Q: What does AM05 give for Sr2TiSnO6 (space group Fm-3m, cubic) (remark: doubtful: the cell and its end members may not have kept one structure)?
A: The energy of mixing ΔE_mix (reference states: SrTiO3 and SrSnO3, both in space group Pm-3m) is -6.296 meV atom⁻¹.